crystal & space group & case & functional & remark & defect formation enthalpy ΔHf [eV] \\
\hline
HfZrSe2Te2 & Pm, monoclinic & neutral zirconium vacancy (V_Zr), 24-atom host supercell, chemical potentials taken from the elemental phases & PBE+D3(BJ) & - & 4.93 \\
LiSbS3 & R3c, rhombohedral & neutral sulfur self-interstitial (S_i), 30-atom host supercell, chemical potentials taken from the elemental phases & DFT-PBEsol & - & 0.04 \\
In4Se3S & P3m1, trigonal & neutral indium antisite on the sulfur site (In_S), 32-atom host supercell, chemical potentials taken from the elemental phases & r2SCAN+D3(BJ) & doubtful & 3.30 \\
Al2Se3 & Cc, monoclinic & neutral selenium vacancy (V_Se) (site 2 of 3), Al-rich limit, 30-atom supercell & rSCAN & doubtful: it includes the strain energy of another functional's geometry & 2.04 \\
K2PO3F & Pnma, orthorhombic & neutral potassium vacancy (V_K) (7-fold site), 28-atom host supercell, chemical potentials taken from the elemental phases & AM05 & - & 5.21 \\
TiNbAlC & P-3m1, trigonal & neutral niobium antisite on the titanium site (Nb_Ti), 32-atom host supercell, chemical potentials taken from the elemental phases & PET-MAD-S 1.6 (machine-learned potential) & - & 0.21 \\
Hf2TiN3 & I4/mmm, tetragonal & neutral nitrogen vacancy (V_N) (next to 5 Hf and 1 Ti), 30-atom host supercell, chemical potentials taken from the elemental phases & DFT-PBEsol & - & 3.68 \\
Sb2Se2Te & R-3m & neutral Te-on-Se antisite, 35-atom cell, from the pure elements & PET-OMat-S (machine-learned potential) & doubtful: it includes the strain energy of another functional's geometry & 0.31 \\
Co3NiSi8 & Pm-3m, cubic & neutral nickel antisite on the silicon site (Ni_Si), 24-atom host supercell, chemical potentials taken from the elemental phases & MACE-MPA-0 (machine-learned potential) & - & 0.61 \\
ScInO3 & R32 & neutral In vacancy, 40-atom cell, from the pure elements & MACE-MPA-0 (machine-learned potential) & - & 7.31 \\
TiNbAl6 & C2/m, monoclinic & neutral hydrogen interstitial defect (H_i), 24-atom host supercell, chemical potentials taken from the elemental phases & DFT-PBE & doubtful: it includes the strain energy of another functional's geometry & 0.42 \\
SiGe & P3m1, trigonal & neutral copper interstitial defect (Cu_i), Ge-rich limit, 32-atom supercell & DFT-PBE & - & 1.47 \\
Zr3TiO8 & I-42m & neutral Ti interstitial, 24-atom cell, from the pure elements & DFT-r2SCAN & doubtful: it includes the strain energy of another functional's geometry & 1.56 \\
Mo2S2SeTe & P3m1, trigonal & neutral sulfur antisite on the selenium site (S_Se), biaxially strained by -3% in the (0001) plane, supercell of 24 atoms, pure-element chemical potentials & PBE+D3(BJ) & - & -0.54 \\
Pt4SiGe & Cmmm, orthorhombic & neutral platinum antisite on the silicon site (Pt_Si), 24-atom host supercell, chemical potentials taken from the elemental phases & DFT-PBE & - & 3.07 \\
NaCl-type ScC & - & neutral scandium vacancy (V_Sc), Sc-rich limit, 54-atom supercell & PET-OMAD-S (machine-learned potential) & - & 7.80 \\
Sr2HfTiO6 & I4/m & neutral Sr vacancy, 40-atom cell, from the pure elements & DFT-r2SCAN & doubtful & 9.60 \\
spinel CdCr2Se4 & Fd-3m & neutral Cd-on-Cr antisite, 28-atom cell, from the pure elements & DFT (LDA) & doubtful: it includes the strain energy of another functional's geometry & 0.84 \\
BC2As & Pmm2 & neutral C-on-B antisite, under +1% of biaxial strain in the (100) plane, 32-atom cell, from the pure elements & DFT-PBE & doubtful: it includes the strain energy of another functional's geometry & 2.63 \\
CdZnC4N4S4 & I-4, tetragonal & neutral nitrogen vacancy (V_N), 28-atom host supercell, chemical potentials taken from the elemental phases & DFT-PBEsol & - & 3.05 \\
fluorite CaF2 & - & neutral calcium vacancy (V_Ca), F-rich limit, 24-atom supercell & DFT-PBEsol & - & 2.09 \\
TiAs & P6_3/mmc, hexagonal & neutral arsenic vacancy (V_As) (site 2 of 2), As-rich limit, 32-atom supercell & DFT-r2SCAN & doubtful: it includes the strain energy of another functional's geometry & 3.68 \\
marcasite-type RuP2 & Pnnm & neutral P vacancy, 24-atom cell, Ru-rich & DFT-PBE & - & 2.38 \\
HAl5O8 & P6_3mc, hexagonal & neutral oxygen vacancy (V_O) (site 4 of 4), 28-atom host supercell, chemical potentials taken from the elemental phases & DFT-PBEsol & doubtful: it includes the strain energy of another functional's geometry & 6.69 \\